Simulation summary

| Crystal | Space group | Functional | VB1–VB2 splitting [eV] |
|---|---|---|---|
| TiOCl3 | P21 | r²SCAN+rVV10 | 0.00 |
| Ba1 Pr2 S5 Zn1 | #140 | DFT-r2SCAN | 0.39 |
| Hf1 N2 Zn1 | #156 | DFT-r2SCAN | 0.00 |
| Bi1 Na3 Se6 Y2 | #12 | r²SCAN+rVV10 | 0.10 |
| Ba1 H2 O8 Te2 | #14 | DFT-r2SCAN | 0.00 |
| ordered K0.5Na0.5AlBr4 | #148 | r²SCAN+rVV10 | 0.00 |
| Ag1 Bi1 Pd1 S3 | #19 | DFT-r2SCAN | 0.00 |
| C30H22N4O8 | #2 | r²SCAN+rVV10 | 0.10 |